Computed values

Task: estimate the PBEsol result for Mo diffusion along the Σ5(210)[001] STGB in fcc Rh (remark: the same calculation in r2SCAN missed its lab check).
Answer: E_segr vs the solute in its ground-state site in bulk Rh (<0 = bound) -0.07 eV